First-principles data

fluorinated bixbyite Y2O3(111) surface (3.1 bridging F/nm²), surface Y atom (bonded to 5 O and F; 1.2 Å below the surface's top heavy atom; one of 7 alike) by r²SCAN on r²SCAN+rVV10 geometries -> net Bader charge of the yttrium atom in the ground state 2.24 e, Bader charge on core-ionised Y, counting the hole's positive charge 2.56 e, range of initial-state Y 3d5/2 core-level shifts among like atoms (max − min) 0.24 eV